r²SCAN with spin–orbit coupling predicts that Sr3In2N4 in C2/c has a SOC-induced valence-band spin splitting of 0.00 meV, a valence-band linear Rashba/Dresselhaus spin-splitting coefficient of 0.00 eV Å, a spin splitting Δ_CB of 0.00 meV and a conduction band spin splitting parameter α_c of 0.00 eV Å.
r²SCAN with spin–orbit coupling gives Rb2TaTe3 in P-1, #2 a SOC-induced valence-band spin splitting of 0.00 meV, a valence-band linear Rashba/Dresselhaus spin-splitting coefficient of 0.00 eV Å, a spin splitting Δ_CB of 0.00 meV and a conduction band spin splitting parameter α_c of 0.00 eV Å.